Computed values

NaLi3Al4O8 [C2]
functional: DFT (PBEsol)
mean distance from Li to its 4 nearest neighbours: 2.042 Å
mean distance from Na to its 4 nearest neighbours: 2.210 Å